| Crystal | Case | Theory | Isotropic hyperfine parameter a for ¹⁷O [MHz] | A_dip(¹⁷O) (A∥ = A_iso + 2A_dip) [MHz] | ¹⁷O NQCC [MHz] | η_EFG | net unpaired spin inside the atomic Voronoi polyhedron [electrons] | PAW-sphere s spin population of the atom [electrons] |
|---|---|---|---|---|---|---|---|---|
| rutile (TiO2) | Al replacing Ti complexed with a missing O atom, charge 0, spin 1/2, about C1 symmetry, nucleus: O with 1 Al at 1.76 Å and 2 Ti at 1.84 to 2.01 Å, 2.01 Å from the atom with the most spin | hybrid DFT (HSE06) | 4.50 | -1.31 | 1.45 | 0.42 | 0.013 | -0.001 |